{"compound": "Sn2ZrPtS4Se4", "system": "sheet, +3% uniaxial strain in its plane, at right angles to a shortest lattice vector", "method": "r2SCAN", "E_vac − E_VBM [eV]": 6.23}
{"compound": "BiGeSbSe4", "system": "two-dimensional (2D) nanosheet", "method": "r2SCAN", "remark": "doubtful", "E_vac − E_VBM [eV]": 5.85}
{"compound": "HfPt2SSe5", "system": "sheet, -2% uniaxial strain along a shortest lattice vector", "method": "HSE06@PBE", "remark": "doubtful", "E_vac − E_VBM [eV]": 5.86}
{"compound": "Bi2Te2Se", "system": "sheet", "method": "PBE+D3(BJ)", "remark": "doubtful", "E_vac − E_VBM [eV]": 5.91}
{"compound": "Hf3S5Se", "system": "sheet", "method": "rev-vdW-DF2", "E_vac − E_VBM [eV]": 6.46}
{"compound": "BaSb2Te4", "system": "sheet", "method": "vdW-DF", "E_vac − E_VBM [eV]": 5.53}
{"compound": "ClH3O", "system": "two-dimensional (2D) nanosheet", "method": "PBE", "E_vac − E_VBM [eV]": 7.97}
{"compound": "vanadium rhenium sulfide (VReS4)", "system": "two-dimensional (2D) nanosheet", "method": "PBEsol", "E_vac − E_VBM [eV]": 5.72}
{"compound": "gallium(III) phosphide (GaP)", "system": "two-dimensional (2D) nanosheet, on the lattice of GaAs", "method": "LDA", "E_vac − E_VBM [eV]": 5.56}
{"compound": "SSeZr", "system": "two-dimensional (2D) nanosheet, on the lattice of SnSSe", "method": "RPBE", "remark": "doubtful", "E_vac − E_VBM [eV]": 5.99}
{"compound": "WMoSe4", "system": "sheet", "method": "HSE06", "E_vac − E_VBM [eV]": 5.60}
{"compound": "GaIn2SSe2", "system": "two-dimensional (2D) nanosheet, -0.75% uniaxial strain along a shortest lattice vector", "method": "PBEsol", "E_vac − E_VBM [eV]": 5.98}
{"compound": "ordered GaSe0.75S0.25", "system": "two-dimensional (2D) nanosheet, -0.5% biaxial strain in its plane", "method": "PBEsol", "E_vac − E_VBM [eV]": 5.99}
{"compound": "BiSbSe3", "system": "two-dimensional (2D) nanosheet, -2% uniaxial strain along a shortest lattice vector", "method": "PBEsol", "E_vac − E_VBM [eV]": 5.53}
{"compound": "Bi2InSbTe6", "system": "two-dimensional (2D) nanosheet, +0.5% biaxial strain in its plane", "method": "PW91", "remark": "doubtful", "E_vac − E_VBM [eV]": 5.34}
{"compound": "ScSbSe3", "system": "sheet", "method": "r2SCAN", "E_vac − E_VBM [eV]": 5.64}